- Al3P2As [P3m1, trigonal]: r²SCAN+rVV10 bulk elastic modulus 87 GPa
- Pt2Ir2SiGe3 [Pm, monoclinic], on the lattice of Pt2Ni2SiGe3: revTPSS electronic density of states near the Fermi level (within about 0.2 eV) 0.157 states/eV per atom
- ordered GaSe0.75S0.25, sheet, -0.5% biaxial strain in its plane: HSEsol computed smallest direct gap 3.206 eV
- EuPdPtAs2 [P4/nmm, tetragonal], +3% biaxial strain in the (001) plane: DFT-PBE (remark: doubtful) electronic density of states near the Fermi level (within about 0.2 eV) 0.952 states/eV per atom, degree of spin polarisation around E_F 51.13 %
- MnAsO4F [Pnma]: DFT (r2SCAN) highest spin magnetic moment among all atomic sites 2.840 Bohr magnetons
- Ca2TiNbO6 [P4/mmm, tetragonal]: DFT-PBEsol atomic volume 12.0 Å3/atom
- Cu2Cd2N [P4/mmm]: SCAN (remark: doubtful: it includes the strain energy of another functional's geometry) ΔE_f 0.36 eV/atom
- HfGeTi2O8 [P422, tetragonal]: DFT-PBE (remark: doubtful: it includes the strain energy of another functional's geometry) ΔE_f -2.70 eV/atom